RuTiZr2N4 (space group P21/m), (010)-oriented surface, 4.8 Å slab
functional: DFT-r2SCAN
density of states within about 0.2 eV of the Fermi level: 0.393 states/eV per atom